First-principles data

Calculations on Ba₂HFI₂ (P4̄m2, No. 115) (-0.8% uniaxial strain along [110]) with HSE06+BSE yield a refractive index at 589 nm with excitons of 2.256. Calculations on BaSr2HfSn2O9 (P3m1) with G0W0+BSE yield a refractive index at 589 nm with excitons of 2.049. Calculations on Sr3Sc2O5S (P4/mmm) with HSE06+BSE yield a refractive index at 589 nm with excitons of 2.169. With HSE06+BSE, we obtain for monoclinic yttrium aluminum oxide (YAlO$_3$) (P2$_1$/m) a refractive index at 589 nm with excitons of 1.898. Measurements on YAlO3 (perovskite) find a refractive index of 1.94 (emission peak 347 nm). With HSE06+BSE, we obtain for monoclinic barium aluminum oxide (BaAl$_2$O$_4$) (C2) a refractive index at 589 nm with excitons of 1.799. Measurements on BaAl2O4 (P63) find a refractive index of 1.683 (at 589 nm). Calculations on tetragonal ordered Mg$_{0.75}$Zn$_{0.25}$O (P4/nmm) with HSE06+BSE yield a refractive index at 589 nm with excitons of 1.910. Calculations on Sr2ScO3Cl (P4/nmm) with HSE06+BSE yield a refractive index at 589 nm with excitons of 2.022. Calculations on cubic Mg$_6$GeO$_8$ (Fm-3m) (-4.5% (001) biaxial strain, out-of-plane dimension fixed) with HSE06+BSE yield a refractive index at 589 nm with excitons of 1.796.